Calculated properties

r2SCAN+rVV10//rev-vdW-DF2 predicts that the reaction Co(Me-amd)2* + H* → Co(Me-amd)* + HMe-amd* on Al/Co-terminated CoAl(110) (HMe-amd: N,N'-dimethylacetamidine, Me-amd: N,N'-dimethylacetamidinate) (remark: the same calculation in rev-vdW-DF2 missed its lab check; the saddle has no imaginary mode on a rigid slab; the energy of spin polarization is rev-vdW-DF2's; the program warned about an electronic state; may be too high, as its change with spin is borrowed; the saddle is only one stage's, and another may be higher; DFT didn't follow the whole path; the slab's lower magnetic state isn't used) has an activation barrier from the separately adsorbed reactants of 2.28 eV.
r2SCAN on r2SCAN+rVV10 geometries gives a surface O atom (bonded to 3 Ti; 1.1 Å below the surface's top heavy atom; one of 12 alike) of bare r-TiO$_{2}$(110) (rutile phase) a Bader charge of O (ground state) of -1.19 e and a Bader charge of O (with the core hole, counting its charge) of -0.76 e.
r2SCAN+rVV10 with HSE06 band edges predicts that a Pd$_{i}$ center in zinc-blende InAs in F-43m (in the growth that favours it most, with chemical potentials relative to the elements of -0.66 eV for Pd) (remark: a lower state may be missing; the defect may not keep this charge in a larger cell; not checked against measurements) has a formation energy with Fermi level at valence band top (charge +3) of 2.12 eV and a formation energy with Fermi level at valence band top (charge +2) of 1.62 eV.
PBE0-D3(BJ) on r2SCAN+rVV10 geometries predicts that the reaction B-O + NH3 → B-NH2 + H-O of one molecule with one B-O bond in BPSG dielectric containing three boron and two phosphorus atoms per 14 silicon atoms (represented by Si$_{28}$B$_{6}$P$_{4}$O$_{75}$) (at one 1.36 Å bond picked as typical, with the attacked B bonded to 3 O, and the leaving O to 1 B and 1 Si at an angle of 127° to the bond) (remark: not checked against measurements; the glass is a bond-switching model) has an energy of the molecule beside the bond before it reacts (relative to the free gas and the empty glass) of -0.82 eV.
collision-limit rate theory on PW6B95-D3(BJ)//ωB97X-D3(BJ) gives the bimolecular gas-phase exchange Ga(CH$_{3}$)$_{3}$ + Al(CH$_{3}$)$_{2}$Cl → Ga(CH$_{3}$)$_{2}$Cl + Al(CH$_{3}$)$_{3}$ (remark: not checked against measurements; no saddle was found, and the real rate may be far lower) a log10 of an upper bound on the rate constant in cm³ molecule⁻¹ s⁻¹ (100 °C, high-pressure limit) of -12.5, a log10 of an upper bound on the rate constant in cm³ molecule⁻¹ s⁻¹ (200 °C, high-pressure limit) of -11.9, a log10 of an upper bound on the rate constant in cm³ molecule⁻¹ s⁻¹ (300 °C, high-pressure limit) of -11.4 and a log10 of an upper bound on the rate constant in cm³ molecule⁻¹ s⁻¹ (400 °C, high-pressure limit) of -11.1.
HSE predicts that vacant O site in amorphous In–Ga oxide (In:Ga = 1:5) (mean over 3 sites with 4 Ga around the O site) (remark: a learned potential made the glass; not checked against measurements) has a lowest single-hop barrier (charge +2, the vacancy moves) of 1.04 eV.
RPBE on rescaled r2SCAN geometries gives cleavage along the (110) plane of Ag in Fm-3m (cut between atomic planes 1.45 Å apart) (remark: not checked against measurements) a relaxed work of separation (both faces together, in the 1×1 cell) of 1.333 J/m², a rigid work of separation (both faces together, unrelaxed) of 1.369 J/m² and a peak traction (in rigid separation, estimated at r2SCAN's peak opening) of 8.78 GPa.
RPBE//rev-vdW-DF2 gives the reaction Mo((CH3)3CN)(NH)* → Mo((CH3)3CN)* + NH* on Mo/N-terminated β-Mo2N(001) (remark: the program warned about an electronic state) an activation barrier from the adsorbed reactant of 1.63 eV.
scalar-relativistic MP2 gives a single gas-phase pair of neutral Zn and In atoms (lowest electronic state found, head-on collision, by centre-of-mass energy) (remark: not checked against measurements) a distance of closest approach (at 1 eV) of 2.125 Å, a distance of closest approach (at 3 eV) of 1.916 Å, a distance of closest approach (at 10 eV) of 1.642 Å, a distance of closest approach (at 30 eV) of 1.380 Å, a distance of closest approach (at 100 eV) of 1.111 Å and a distance of closest approach (at 300 eV) of 0.874 Å.
r2SCAN+rVV10 gives the reaction O-H* + Hf(MeCp)2Me(OMe) → O-Hf(MeCp)2(OMe)* + CH4 (Hf(MeCp)2Me(OMe) = methoxo(methyl)bis(methylcyclopentadienyl)hafnium) at a full inhibitor layer of butanethiol (bound by BuSH + OH* → C4H9S* + H2O; 3.3 per nm²) on amorphous HfO$_{2}$ surface bearing 6.7 OH groups per nm² (1.19 nm² cell) (remark: not checked against measurements; a surface atom is drawn up, over an unknown barrier; an unconfirmed saddle; one patch of a glass that a learned potential made) a transition-state energy (relative to the separated reactants) of 1.68 eV, an activation barrier (from the adsorbed state) of 2.73 eV and a shift of the transition-state energy by the inhibitor (inhibited less uninhibited surface, each at its best site) of 2.31 eV.
HSE06 + Boltzmann transport with a constant mean free path predicts that Mg$_{3}$Pt in P6$_{3}$/mmc (r2SCAN structure) (remark: the same calculation in r2SCAN missed its lab check; a component's sign depends on the scattering that is assumed) has an ordinary weak-field Hall coefficient at 295 K (negative if electron-like) (field along a) of -0.359 ×10⁻¹⁰ m³/C, an ordinary weak-field Hall coefficient at 295 K (negative if electron-like) (field along c) of 1.08 ×10⁻¹⁰ m³/C and an ordinary weak-field Hall coefficient at 295 K (negative if electron-like) (averaged over directions) of 0.122 ×10⁻¹⁰ m³/C.
RPBE//r2SCAN+rVV10 predicts that the reaction O-H* + O-AlMe2* → (O)2AlMe* + CH4 (later ligand exchange; following O-H* + AlMe3 → O-AlMe2* + CH4; the grafted Al is bonded to one O and one OH of the surface) on amorphous InGaZnO$_{4}$ with 6.9 OH groups per square nanometer (1.16 nm² cell) (remark: not checked against measurements; one patch of a glass that a learned potential made) has a reaction energy (to the separated products) of -0.65 eV, a reaction energy (to the adsorbed products, before desorption) of -0.56 eV and a desorption energy of the gaseous product of -0.10 eV.
rev-vdW-DF2 on r2SCAN+rVV10 geometries gives one N2 molecule in glassy Al$_{2}$O$_{3}$ (at one cell's bottleneck, in a ring of 5 Al and 5 O atoms, centred 0.79 Å from the nearest atom of the undisturbed glass, closest contact N to Al 2.18 Å) (remark: not checked against measurements; a learned potential made the glass; bonds of the glass change; for the intact gas, which may also react with the glass; a lower path may be missing) a barrier to permeation (highest point of the easiest path through the glass, relative to the free gas) of 5.48 eV and a barrier to diffusion (highest point of the easiest path through the glass, relative to the lowest site) of 4.49 eV.
LC-ωPBE-D3(BJ)/SMD//B3LYP-D4 predicts that the attack of HF$_{2}$⁻, accompanied by NH$_{4}$⁺, that cleaves the W–O bond of WO$_{2}$(OH)-OWO$_{2}$OH (a molecular model of WO$_{3}$) in water (3 further explicit waters, etchant at 1 mol/L, its parts already together, an alternative to the lowest path found, a path on which the metal first binds the new group) (remark: this method missed its lab check; the metal has fewer neighbors than in many solids, so may react far more easily than its film; the metal may hold too few waters; ωB97M-V's barriers on metals are below measured ones; forms with a further bridge, which can be much lower, were left out) has a Gibbs energy barrier at 25 °C (largest rise from the reactants or any minimum reached first) of 51.7 kJ/mol.
rev-vdW-DF2 gives the reaction NH2* + O* → NH* + OH* on Si-terminated IrSi(011) (axes b < a < c) (remark: this method missed its lab check; a lower minimum lies just before the saddle) an activation barrier from the separately adsorbed reactants of 0.06 eV.
r2SCAN on HSE06 geometries gives an As$_{i}$ center in zinc-blende GaAs (charge 0, spin 1/2, about Cs symmetry, nucleus: As with 1 As at 2.38 Å and 3 Ga at 2.38 to 2.59 Å, part of the defect, 2.38 Å from the atom with the most spin) (remark: the isotropic part lacks core polarization; in a test radical the isotropic part was over 25% off the all-electron value) an isotropic ⁷⁵As hyperfine coupling a of -17.9 MHz and an axial ⁷⁵As hyperfine coupling b (A∥ = a + 2b) of 87.4 MHz.
transition-state theory on RPBE//r2SCAN+rVV10 gives the reaction PH3(g) → PH2* + H* (dissociative adsorption) at the two atoms of one dimer (bare Ge and bare Ge) on clean Si(001)-2×1 whose outermost atomic layer is Ge (2.36 nm² cell) (remark: r2SCAN+rVV10 missed its lab check on barriers) a log10 of the rate constant of crossing the barrier in s⁻¹ (from the adsorbed state, 800 °C) of 8.6 and a log10 of the rate constant of crossing the barrier in s⁻¹ (from the adsorbed state, 1000 °C) of 9.2.
ωB97M-V/SMD//B3LYP-D4 with 12 explicit outer waters gives aqueous [Ga(C4H5O6)(H2O)5]²⁺ (octahedral, singlet, ligand bound by 1 carboxyl O, protonated at alcohol O ×2 and carboxyl O; ligand, in any protonation state: L-tartrate) a total intrinsic atomic orbital charge on the outer waters of 0.82 e.
r2SCAN+rVV10 gives HfO$_{2}$ (polar orthorhombic, No. 29) doped with La and Nb on 6.25% and 6.25% of the cation sites respectively (stress-free, one quasi-random Hf28La2Nb2O64 cell, uniform polarization reversal with oxygen crossing the cation planes, through Pbcm) a volume per cation site (at the transition state) of 33.06 Å³ and a calculated band gap (at the transition state) of 3.60 eV.
DFT-LDA predicts that (Sr, H) co-doped anatase TiO$_{2}$ (1 Sr_Ti + 2 H_i in 8 f.u.) (lowest arrangement found, stress-free, space group P2, the ideal anatase cell's axes a ≤ b, single domain at 0 K and fixed strain) (remark: the same calculation in r2SCAN+rVV10 missed its lab check) has a permittivity between fields of ±1 MV/cm (along b) of 33.8, a polarization induced by 1 MV/cm (along b, in the stiffer sense) of 2.87 μC/cm², an energy density stored at 1 MV/cm (along b, in the stiffer sense) of 1.44 J/cm³, a polarization induced by 1 MV/cm (along b, in the softer sense) of 2.93 μC/cm² and an energy density stored at 1 MV/cm (along b, in the softer sense) of 1.47 J/cm³.
r²SCAN predicts that wurtzite AlN with 2.08% Li and 4.17% Hf on the cation sublattice (stress-free, one quasi-random Al45Hf2LiN48 cell, single domain) (remark: not checked against measurements) has a piezoelectric constant e33 of 1.66 C/m², a piezoelectric constant e31 of -0.61 C/m², a piezoelectric constant e15 of -0.29 C/m² and a piezoelectric constant e31,f of a clamped film of -1.15 C/m².
r2SCAN-D4//ωB97X-D3(BJ) predicts that the gas-phase dissociative electron attachment e⁻ + ZnEt(iBu) → Zn(iBu) + C2H5⁻ (remark: not checked against measurements) has a thermochemical threshold energy at 0 K of 3.03 eV.
LAK on r2SCAN geometries predicts that a Zn atom (bonded to 3 O; to 4 O without the defect; 1.61 Å from the defect) at an O vacancy (charge 0; the missing O was bonded to 1 In and 3 Zn; nearest metals Zn at 1.6 Å, Zn at 1.8 Å, In at 1.9 Å, Zn at 3.1 Å and Zn at 3.2 Å) in amorphous oxide of In and Zn in the atomic ratio 1:3 (remark: such values missed their lab check; a learned potential made the glass; it may ionize in a larger cell) has a quadrupole coupling C_Q of ⁶⁷Zn of 25.3 MHz.
r2SCAN with HSE06 band edges gives a K$_{Zr}$ center in monoclinic ZrO$_{2}$ (remark: the carriers may be the host's own; a charge may not be stable) a highest stable charge of 1 e.
B2GP-PLYP-D3(BJ)//ωB97X-D3(BJ) predicts that the gas-phase ion-pair dissociation e⁻ + ReOF$_{5}$ → ReF$_{5}$⁺ + O⁻ + e⁻ (remark: not checked against measurements) has a thermochemical threshold energy at 0 K of 14.19 eV.
LAK + Landauer transport gives the (111)/(110) interphase boundary between fcc copper and CsCl-structure OsAl (listed from the bottom up, matched at 12:5 surface cells, strained by up to 1.7%, each crystal's close-packed rows turned from the last one's by 5°) (remark: the same calculation in r2SCAN missed its lab check on sharp joins of pure metals; an idealized interface) a specific resistance of 1.12 fΩ m², a mean electron reflection probability (incident from the lower Cu) of 54.0 %, a mean electron reflection probability (incident from the upper OsAl) of 61.0 % and a Landauer conductance per area of 0.5129 ×10¹⁵ S/m².
GGA-PBEsol gives Ga-substituted wurtzite Al$_{0.75}$Sc$_{0.25}$N (8.33% cation-site substitution) ((0001) film at -3% biaxial strain, one quasi-random Al32Sc12Ga4N48 cell, single domain) (remark: the same calculation in r2SCAN+rVV10 missed its lab check) a piezoelectric constant d33,f of a clamped film (along its normal) of 4.23 pm/V.
B2GP-PLYP-D3(BJ)//ωB97X-D3(BJ) gives the gas-phase dissociation SiMe2(iPr) → SiMe(iPr) + CH3 (remark: not checked against measurements) a bond dissociation energy at 0 K of 2.71 eV.
rev-vdW-DF2//r2SCAN+rVV10 gives the etch step (*O)SiF3 + HF(g) + HF(g) → *OH + HF(g) + SiF4(g) (HF breaking the last Si-O back bond, with a second HF as the proton's relay; once the site has reacted with 2 HF) on a-SiO$_{2}$ surface, OH coverage 4.1 nm⁻² (at a site where one Si atom starts bonded to F at 1.56, F at 1.57, F at 1.57, O at 1.60 Å, 1.45 nm² cell) (remark: r2SCAN+rVV10 missed its lab check on barriers; a better way to the gas may need less; a higher saddle may lie on the way; one patch of a glass that a learned potential made; one site of one small amorphous model; the surface is metastable, as it has a lower form) an overall barrier (largest rise from any state to a later one, desorption included) of 0.88 eV.
ωB97M-V//ωB97X-D3(BJ) gives the gas-phase ion-pair formation e⁻ + IrF2(NH2) → IrF2⁻ + NH2⁺ + e⁻ (remark: not checked against measurements) a thermochemical threshold energy at 0 K of 11.06 eV.
r2SCAN+rVV10 predicts that (2,4-dimethylpentadienyl)(ethylcyclopentadienyl)ruthenium adsorbed on a full inhibitor layer of bis(dimethylamino)dimethylsilane (bound by SiMe2(NMe2)2 → SiC6H17N2* + ½ H2; 1.9 per nm²), less one molecule per cell, on bare Ru(0001) surface (1.57 nm² cell) has a shortest distance from the molecule's H to the surface's Ru of 2.31 Å, a height of the precursor's Ru above the undisturbed layer's top heavy atom of -0.1 Å and a net Bader charge of the adsorbed molecule of -0.08 e.
optB88-vdW predicts that the CF$_{3}$COOH/C54-TiSi$_{2}$(001) adsorption system with a bare substrate (coverage 0.64 per nm², intact) (remark: the thin slab distorts; the surface is metastable, as it has a lower form) has a shortest bond from adsorbate O to surface Ti of 2.21 Å.